formula & system & functional & remark & result \\
\hline
amorphous In-Ga-Zn oxide (In:Ga:Zn = 10:1:1) & In atom (bonded to 5 O at 2.03 to 2.29 Å), defect-free, quenched sample 2 & LAK on r²SCAN geometries & such values missed their lab check, which had only other elements; a learned potential made the glass & ¹¹⁵In quadrupole coupling C_Q (eQV_zz/h) 226 MHz \\
amorphous In-Ga-Zn-O (In:Ga:Zn = 4:2:3) & In atom (bonded to 5 O and 1 H; to 6 O without the defect; 2.23 Å from the defect) at an O vacancy holding one H (charge -1; as H on metal; the missing O was bonded to 3 In and 1 Zn; nearest metals In at 2.2 Å, In at 2.2 Å, Zn at 2.3 Å, In at 2.3 Å and Ga at 3.2 Å) & r²SCAN & such values missed their lab check, which had only other elements; a learned potential made the glass; it may ionize in a larger cell; metals trap two of the electrons, and in HSE06 such forms are almost never as stable as charge +1 & ¹¹⁵In quadrupole coupling C_Q (eQV_zz/h) 263 MHz; quadrupolar asymmetry parameter ηQ 0.78 \\
amorphous InGaZnO4 & In atom (bonded to 5 O; 3.51 Å from the defect) at interstitial H (charge -1; as H on metal; nearest metals Ga at 1.6 Å, Zn at 1.7 Å, In at 2.9 Å, Zn at 3.0 Å and Zn at 3.5 Å) & r²SCAN & such values missed their lab check, which had only other elements; a learned potential made the glass; usually not the lowest form at this charge; includes a lasting rearrangement of the glass & ¹¹⁵In quadrupole coupling C_Q (eQV_zz/h) 321 MHz; quadrupolar asymmetry parameter ηQ 0.39 \\
In₂O₃ (amorphous) & In atom (bonded to 5 O at 2.07 to 2.26 Å), melt-quench model no. 1, without defects & LAK on r²SCAN geometries & such values missed their lab check, which had only other elements; a learned potential made the glass & ¹¹⁵In quadrupole coupling C_Q (eQV_zz/h) 172 MHz \\
amorphous In-Ga-Zn-O (In:Ga:Zn = 3:1:1) & In atom (bonded to 5 O; 2.92 Å from the defect) at interstitial H (charge -1; as a hydroxyl; nearest metals In at 2.7 Å, In at 2.8 Å, In at 2.9 Å, In at 3.0 Å and Zn at 3.1 Å) & LAK on r²SCAN geometries & such values missed their lab check, which had only other elements; a learned potential made the glass; metals trap two of the electrons, and in HSE06 such forms are almost never as stable as charge +1; includes a lasting rearrangement of the glass; the sign means little, as η is near 1 & ¹¹⁵In quadrupole coupling C_Q (eQV_zz/h) 186 MHz \\
amorphous oxide of In and Zn in the atomic ratio 2:1 & In atom (bonded to 5 O at 2.09 to 2.29 Å), melt-quench model no. 2, without defects & HSE06 on r²SCAN geometries & such values missed their lab check, which had only other elements; a learned potential made the glass & ¹¹⁵In quadrupole coupling C_Q (eQV_zz/h) -117 MHz \\
amorphous In-Ga-Zn-O (In:Ga:Zn = 1:2:1) & In atom (bonded to 6 O; 3.74 Å from the defect) at an O vacancy (charge +2; the missing O was bonded to 3 Ga; nearest metals Ga at 2.0 Å, Ga at 2.1 Å, Ga at 2.2 Å, Zn at 2.7 Å and Zn at 3.1 Å) & HSE06 on r²SCAN geometries & such values missed their lab check, which had only other elements; a learned potential made the glass & ¹¹⁵In quadrupole coupling C_Q (eQV_zz/h) 187 MHz \\
amorphous In-Ga-Zn-O (In:Ga:Zn = 2:1:1) & In atom (bonded to 6 O at 2.05 to 2.45 Å), melt-quench model no. 3, without defects & HSE06 on r²SCAN geometries & such values missed their lab check, which had only other elements; a learned potential made the glass & ¹¹⁵In quadrupole coupling C_Q (eQV_zz/h) 332 MHz \\
amorphous In-Ga-Zn-O (In:Ga:Zn = 2:2:1) & In atom (bonded to 6 O; to 5 O without the defect; 2.81 Å from the defect) at interstitial H (charge -1; as a hydroxyl; nearest metals In at 2.6 Å, In at 2.6 Å, In at 2.7 Å, Ga at 2.8 Å and In at 2.8 Å) & LAK on r²SCAN geometries & such values missed their lab check, which had only other elements; a learned potential made the glass; it may ionize in a larger cell; metals trap two of the electrons, and in HSE06 such forms are almost never as stable as charge +1; the sign means little, as η is near 1 & ¹¹⁵In quadrupole coupling C_Q (eQV_zz/h) 228 MHz \\
amorphous In-Ga oxide (In:Ga = 3:1) & In atom (bonded to 5 O at 2.05 to 2.23 Å), defect-free, quenched sample 2 & LAK on r²SCAN geometries & such values missed their lab check, which had only other elements; a learned potential made the glass & ¹¹⁵In quadrupole coupling C_Q (eQV_zz/h) 181 MHz \\
amorphous In-Ga-Zn oxide (In:Ga:Zn = 5:1:3) & In atom (bonded to 5 O; 3.61 Å from the defect) at interstitial H (charge -1; as H on metal; nearest metals Zn at 1.7 Å, In at 1.9 Å, In at 2.9 Å, Zn at 3.1 Å and In at 3.5 Å) & r²SCAN & such values missed their lab check, which had only other elements; a learned potential made the glass; usually not the lowest form at this charge; includes a lasting rearrangement of the glass; the sign means little, as η is near 1 & ¹¹⁵In quadrupole coupling C_Q (eQV_zz/h) 70 MHz; quadrupolar asymmetry parameter ηQ 0.98 \\
amorphous In-Ga-Zn oxide (In:Ga:Zn = 3:2:1) & In atom (bonded to 5 O; 2.84 Å from the defect) at an O vacancy (charge +2; the missing O was bonded to 2 In, 1 Ga and 1 Zn; nearest metals Zn at 2.5 Å, In at 2.8 Å, Ga at 2.8 Å, In at 3.3 Å and In at 3.5 Å) & LAK on r²SCAN geometries & such values missed their lab check, which had only other elements; a learned potential made the glass; includes a lasting rearrangement of the glass & ¹¹⁵In quadrupole coupling C_Q (eQV_zz/h) -391 MHz \\